crystal, space group, functional, result
Hf4Zn3Ga, Pmm2, r2SCAN, shortest Zn–Zn distance 2.51 Å; nearest-neighbour Zn–Ga distance 2.52 Å; nearest-neighbour Hf–Zn distance 2.82 Å; nearest-neighbour Hf–Ga distance 2.83 Å
NaAcTc2O8, I-4, r2SCAN, conduction-band effective mass 2.50 m0
NiPd2Sb6, P-31m, r2SCAN, interband imaginary permittivity ε″ at 3 eV 16; interband imaginary permittivity ε″ at 5 eV 4.9
Rb2PbF4, Pbam, r2SCAN, mh* along c 1.7 m0; hole effective mass along [010] 19 m0; hole eff. mass (a direction) 29 m0
Mn3O5, P-1, r²SCAN+U, average Bader volume of Mn 7.6 Å^3; average Bader volume of O 12.0 Å^3
Cs2BaCo2O6, C2/m, r²SCAN+U, net spin moment 0.0 μB/atom
Ca3Se2S, P-3m1, r²SCAN+rVV10, ΔHf -2.4 eV/atom
Cd2GeSe4, I-4, r²SCAN + spin-orbit coupling, spin-orbit splitting energy Δ0 of the valence band 0.36 eV; spin splitting of the valence band 0.00 meV; coefficient α of the SOC-induced valence-band spin splitting 0.07 eV Å; CB spin splitting 0.00 meV; SOC-induced spin-splitting parameter α (conduction band) 0.06 eV Å
RbBa2IrO4, I4/mmm, r²SCAN shifted to the HSE06 gap, static index of refraction (electronic only) 2.07; optical permittivity ε_opt 4.27; refractive index at 589 nm 2.17; Δn (long-wavelength limit) 0.165; birefringence (λ = 589 nm) 0.202; direct absorption edge (α = 1 μm⁻¹) 2.27 eV
C4H10Hg2O6P2, P2_1/c, r²SCAN+rVV10, ∂Eg/∂p 37.6 meV/GPa; calculated band gap volume deformation potential -1.10 eV; calculated dE_g^dir/d ln V -0.62 eV; B 29.2 GPa
BiPt2Te2, P6_3/mmc, r²SCAN+rVV10, ΔHf -0.3 eV/atom
EuMg2OsH8, P-3m1, r²SCAN shifted to the HSE06 gap, refractive index for 589 nm light polarised normal to the c axis 2.23; refractive index along the c axis at 589 nm 2.18
double perovskite Sr2ScTaO6, P2_1/c, r2SCAN, nearest-neighbour Ta–O distance 1.99 Å; nearest-neighbour Sc–O distance 2.10 Å; nearest-neighbour Sr–O distance 2.54 Å
Tl3Bi2CrSe6, C2/m, r²SCAN+rVV10, ΔHf -0.6 eV/atom
SrTiPt, P4/nmm, r2SCAN, nearest-neighbour Ti–Pt distance 2.57 Å; nearest-neighbour Sr–Ti distance 3.43 Å
Li2ErYSe4, P2/m, r2SCAN, effective mass of holes normal to the (100) plane 0.36 m0; hole effective mass along [010] 1.8 m0; mh* along c 1.9 m0